First-principles data

With RPBE//rev-vdW-DF2, we obtain for atomic H adsorbed on Co/Si-terminated CoSi(100) precovered with 1.3 iPr-amd per nm² (1.56 nm² cell, iPr-amd: N,N'-diisopropylacetamidinate) (remark: the same calculation in rev-vdW-DF2 missed its lab check on clean surfaces) a reaction energy of formation from gaseous H2 of -0.08 eV.